Calculated properties

formula; case; functional; remark; result
Al in place of one Rh atom in the top plane of the Rh(110) surface; -; BEEF-vdW on rescaled rev-vdW-DF2 geometries; the same calculation in rev-vdW-DF2 missed its lab check on pure metals; substitution energy (Al taken from solid Al, Rh returned to solid Rh) -2.15 eV
NiSi(111) slab with one F atom substituted at the Si site 0.3 Å below its Ni/Si-terminated surface; lattice parameters b < a < c, F moves off the lattice site on relaxation; rev-vdW-DF2; "this method missed its lab check on pure metals; metastable, as the impurity lies lower away from the site"; "substitution energy (F taken from gaseous HF minus ½ H2, Si returned to solid Si) 0.95 eV; segregation energy (from the like site 4.9 Å deep, negative if this site is favored) -1.76 eV"
chlorine incorporated substitutionally at one site in the highest atomic plane of the stepped molybdenum (321) surface; chlorine relaxes away from the ideal site; r²SCAN+rVV10 on rescaled rev-vdW-DF2 geometries; the same calculation in rev-vdW-DF2 missed its lab check on pure metals; "substitution energy (Cl taken from gaseous HCl minus ½ H2, Mo returned to solid Mo) -2.14 eV; segregation energy (from the like site 4.0 Å deep, negative if this site is favored) -6.23 eV"
Ni-terminated δ-Ni2Si(100) with Mo substituted for one Ni atom 4.4 Å below the surface; axes chosen so that b < a < c; BEEF-vdW on rescaled rev-vdW-DF2 geometries; "the same calculation in rev-vdW-DF2 missed its lab check on pure metals; the clean slab may be magnetic"; substitution energy (Mo taken from solid Mo, Ni returned to ferromagnetic solid Ni) 0.98 eV
Ru in place of one Mo atom 4.6 Å below the Si-terminated hexagonal MoSi2(10-11) surface; -; r²SCAN+rVV10 on rescaled rev-vdW-DF2 geometries; the same calculation in rev-vdW-DF2 missed its lab check on pure metals; substitution energy (Ru taken from solid Ru, Mo returned to solid Mo) 0.14 eV
Al in place of one Si atom 0.4 Å below the Si-terminated NbSi2(10-12) surface; -; BEEF-vdW on rescaled rev-vdW-DF2 geometries; the same calculation in rev-vdW-DF2 missed its lab check on pure metals; "substitution energy (Al taken from solid Al, Si returned to solid Si) 0.36 eV; segregation energy (from the like site 4.1 Å deep, negative if this site is favored) 0.01 eV"
MnP-type RhSi(011) slab in which one Rh atom 0.8 Å below the Si-terminated surface is replaced by P; lattice parameters b < a < c, P moves off the lattice site on relaxation; RPBE on rescaled rev-vdW-DF2 geometries; "the same calculation in rev-vdW-DF2 missed its lab check on pure metals; metastable, as the impurity lies lower away from the site"; substitution energy (P taken from gaseous PH3 minus 3/2 H2, Rh returned to solid Rh) 1.94 eV
TiSi(210) slab with one N atom substituted at the Ti site 5.1 Å below its Si/Ti-terminated surface; axes b < c < a, N relaxes off the site; r²SCAN+rVV10 on rescaled rev-vdW-DF2 geometries; the same calculation in rev-vdW-DF2 missed its lab check on pure metals; substitution energy (N taken from gaseous NH3 minus 3/2 H2, Ti returned to solid Ti) 4.19 eV